First-principles data

crystal, symmetry, system, functional, remark, EA [eV], experimental value
GaP3O9, P2_1/c, "(010) surface plane, O termination above PO, from the bulk band edges", DFT-r2SCAN, -, 3.56, -
Cs3AsSe4, Pnma, "(011) surface plane, a half-occupied layer of Se termination above Se, from the bulk band edges", r²SCAN+rVV10, -, 3.32, -
Bi2(SeO3)3, P2_1/c, "(100) surface plane, O termination above Se, from the bulk band edges", DFT-HSE06, -, 2.61, -
Ga2SnSe4, Cccm, "(011) surface plane, 2 Se termination above Ga, from the bulk band edges", DFT-HSE06, -, 4.11, -
Mg2GeO4, Fd-3m, "(100) surface plane, a half-occupied layer of Mg2O4 termination above Ge, from the bulk band edges", DFT-r2SCAN, -, 5.04, -
Nd7S6Cl9, P2/c, "(311) surface plane, Cl termination above Cl, Cl and S2Cl2, from the bulk band edges", r²SCAN+rVV10, 4f levels left out, 3.82, -
Zn2SnSiAs4, I-4, "(101) surface, ending in half a plane of Zn over As, from the bulk band edges", DFT-HSE06, -, 3.85, -
MgIrF6, R-3, "(10-11) surface plane, a half-occupied layer of Mg termination above F, from the bulk band edges", DFT-r2SCAN, -, 6.97, -
C9H4FeN2O4, P2_1/c, "(10-3) surface plane, O (out of ON) termination above H, C (out of FeC2ON), a half-occupied layer of C4O2H2, FeCON (out of FeC2ON), C2OH, ON, C6H2, N (out of ON) and C2OH, from the bulk band edges", r²SCAN+rVV10, -, 3.67, -
Ca2V3O8, C2/m, "(100) surface, ending in Ca over 4 O, from the bulk band edges", DFT-HSE06, -, 1.01, -
Zn3V2O8, Cmce, "(010) surface, ending in half a plane of ZnO2 over VO2, from the bulk band edges", DFT-r2SCAN, -, 4.68, -
MnGa2O4, Fd-3m, "(100) surface, ending in half a plane of Mn over 2 O, from the bulk band edges", r²SCAN+U, -, 3.17, -
Ba2Cu2ThS5, C2/m, "(001) surface plane, a half-occupied layer of S termination above BaS, from the bulk band edges", DFT-HSE06, -, 4.66, -
La2MgTe4, I-42d, "(101) surface plane, a half-occupied layer of La termination above Te, from the bulk band edges", DFT-HSE06, -, 3.02, -
YCuHfS4, Imma, "(011) surface plane, a half-occupied layer of Y termination above Cu, from the bulk band edges", DFT-HSE06, -, 3.09, -
Ba2Cu2Cd2S5, C2/m, "(001) surface plane, a half-occupied layer of S termination above S and Ba, from the bulk band edges", DFT-r2SCAN, -, 3.99, -
HgCd2S3, Cc, "(33-1) surface plane, HgCd2S3 termination above HgCd2S3, from the bulk band edges", r²SCAN+rVV10, -, 5.24, -
cotunnite (PbCl2), -, "(100) surface plane, Cl termination above Cl and Pb, from the bulk band edges", r²SCAN+rVV10, -, 3.48, -
Ba2LaTaO6, C2/m, "(111) surface plane, O termination above O and O, from the bulk band edges", DFT-HSE06, -, 1.17, -
Ba8Sb4H2O, I4/mmm, "(101) surface, ending in half a plane of BaO over Ba, from the bulk band edges", r²SCAN+rVV10, -, 1.59, -
GeAs2Se4, R-3m, "(10-14) surface plane, a half-occupied layer of Ge termination above Se, from the bulk band edges", DFT-HSE06, -, 4.26, -
ordered Cd0.5Zn0.5S, P-4m2, "(001) surface plane, a half-occupied layer of Zn termination above S, from the bulk band edges", DFT-HSE06, -, 3.77, -
double perovskite Ba2MnWO6, Fm-3m, "(110) surface plane, 2 O termination above Ba2MnWO2, from the bulk band edges", r²SCAN+U, -, 2.76, -
VSiO3, C2/c, "(010) surface plane, VO2 termination above VSi2O2, from the bulk band edges", r²SCAN+U, -, 1.52, -
AgBiF4, I4_1/amd, "(110) surface plane, 2 F termination above AgBi, from the bulk band edges", DFT-HSE06, -, 2.09, -
monoclinic Ag2CO3, -, "(10-1) surface plane, 2 O termination above C, from the bulk band edges", DFT-r2SCAN, -, 4.35, -
type-II clathrate Ge, -, "(110) surface plane, 2 Ge termination above 3 Ge, from the bulk band edges", DFT-HSE06, -, 4.05, "Ge (diamond, Fd-3m): electron affinity 4.1 eV (300 K)"
MgH2Se2O8, P2_1/c, "(001) surface plane, a half-occupied layer of Mg termination above O, from the bulk band edges", DFT-HSE06, -, 4.34, -
Ba3InSe4Cl, I4/mcm, "(112) surface plane, a half-occupied layer of In2Cl2 termination above Se, from the bulk band edges", r²SCAN+rVV10, -, 2.91, -
CdCN2, R-3m, "(10-14) surface plane, N termination above CdC, from the bulk band edges", DFT-HSE06, -, 2.44, -
LiZnPO4, Pna21, "(010) surface, ending in O over LiZnPO2, from the bulk band edges", DFT-r2SCAN, -, 2.88, -
K2Mo2O7, P-1, "(010) surface plane, 2 O termination above K, from the bulk band edges", DFT-HSE06, -, 3.38, -